Calculated properties

amorphous SiO2 bearing 2.1 trimethylsiloxy groups and 2.1 OH groups per nm², etch step (*O)3Si(OH) + HCl(g) → (*O)2SiCl(OH) + *OH (HCl breaking the Si-O back bond), at the Si that starts bonded to O at 1.61, O at 1.61, O at 1.62 and O at 1.65 Å, whose 1.65 Å bond breaks, 1.45 nm² cell by r2SCAN+rVV10 (remark: one patch of a glass that a learned potential made; one site of one small amorphous model; the reference surface relaxed to a lower form; charges from the smooth valence density) -> total Bader charge of the atoms that came from the gas (at the transition state) -0.04 e, total Bader charge of the atoms that came from the gas (with the products adsorbed) -0.08 e
Ti(C6H6) adsorbed on Al-terminated Al3Ti(110) by rev-vdW-DF2 -> shortest bond from adsorbate Ti to surface Al 2.64 Å, longest Ti-C bond length within the adsorbate 2.38 Å, longest C-C bond length within the adsorbate 1.44 Å
AlH3(N(CH3)3) adsorbed on Al/Rh-terminated RhAl(110) by rev-vdW-DF2 -> shortest bond from adsorbate Al to surface Rh 2.52 Å, shortest bond from adsorbate Al to surface Al 2.89 Å, shortest bond from adsorbate H to surface Rh 1.66 Å, Al-N bond length within the adsorbate 2.08 Å, C-N bond length within the adsorbate 1.49 Å, longest Al-H bond length within the adsorbate 1.94 Å
P21/c HfO2 with 3.12% of the cations replaced by Ba, charge-balanced by O vacancies at 1.56% site concentration, clamped to the polar phase's (111) plane at 0% biaxial strain, in its own lowest orientation, one quasi-random Hf31BaO63 cell by r2SCAN+rVV10 (remark: not checked against measurements; the monoclinic phase is strongly distorted) -> mean static permittivity (at fixed strain) 24.3, static permittivity normal to the film (at fixed strain, with its long axis at about 55° to the film's normal, its twofold axis at about 55° to the film's normal and the normal within its acute angle) 19.9, mean optical permittivity 4.53, lowest principal static permittivity (at fixed strain) 15.9, middle principal static permittivity (at fixed strain) 21.8, highest principal static permittivity (at fixed strain) 35.1
Zn and Hf co-doped wurtzite AlN (8.33% and 8.33% of cation sites, respectively), (0001) film at 0% biaxial strain, one quasi-random Al40Zn4Hf4N48 cell by r2SCAN+rVV10 (remark: this method missed its lab check) -> optical permittivity perpendicular to c 4.61, optical permittivity along c 4.89
gas-phase diatomic BaS dissociating to Ba + S by PBE0-D3(BJ)//ωB97X-D3(BJ) (remark: not checked against measurements) -> bond dissociation energy at 0 K 4.62 eV
reaction Al(N(CH3)2)2I* → Al(N(CH3)2)I* + N(CH3)2* on Al-terminated θ-CuAl2(001) by rev-vdW-DF2 (remark: this method missed its lab check) -> activation barrier from the adsorbed reactant 0.93 eV, energy of the transition state relative to the gas-phase reactant -1.92 eV
loss of a C atom from CCHCHCCC* to the Ru(10-11) surface, leaving CCHCHCC* + C* by rev-vdW-DF2 -> C-C distance in the transition state (breaking bond) 1.92 Å, magnitude of the transition state's imaginary frequency (rigid slab) 450 cm-1, net Bader charge on the adsorbate in the transition state -1.70 e, zero-point correction to the forward barrier -0.06 eV
a-HfO2 with an OH site density of 6.7 sites/nm², reaction O-H* + Hf(NEtMe)4 → O-Hf(NEtMe)3* + HNEtMe (Hf(NEtMe)4 = tetrakis(ethylmethylamido)hafnium) at a full inhibitor layer of (dimethylamino)trimethylsilane (bound by SiMe3(NMe2) + H* → SiC3H9* + C2H7N; 2.5 per nm²), 1.19 nm² cell, gas at 10 Pa by transition-state theory on optB88-vdW//r2SCAN+rVV10 (remark: not checked against measurements; a surface atom is drawn up, over an unknown barrier; one patch of a glass that a learned potential made; other bonds change too; with estimated vibrations) -> Arrhenius activation energy of desorption of the gaseous product (250 °C) 1.07 eV, log10 of the rate constant of desorption of the gaseous product in s⁻¹ (250 °C) 6.2
(110)-oriented germanium with hydrogen surface termination outside the reaction site, loss peak (mostly the Ge-H stretch of GeH bonded to three Ge) in the infrared difference spectrum (after less before, reacting groups only, field normal to the surface, 20 cm-1 line width) of the step Si2H6(g) → Si2H5* + H* (at two bonded surface atoms (bare Ge and bare Ge)), 1.4 nm² cell by r2SCAN+rVV10 (remark: not checked against measurements; this method's intensities are noisy on Si and Ge, and weak ones by twofold or more; the product may have lower forms) -> infrared intensity lost (per cell, as that of one line of the same height) 16 km/mol
CH2CHC on the Ni/Si-terminated NiSi(010) surface (b < a < c setting) by rev-vdW-DF2 -> shortest bond from adsorbate C to surface Si 1.90 Å, shortest bond from adsorbate C to surface Ni 2.23 Å, longest C-C bond length within the adsorbate 1.52 Å, C-H bond length within the adsorbate 1.10 Å
gaseous Ga(NMe2)2⁺, singlet, cation of: bis(dimethylamido)gallium by ωB97X-D3(BJ) -> Ga-N distance (center to ligand) 1.744 Å, N-Ga-N angle 180 degrees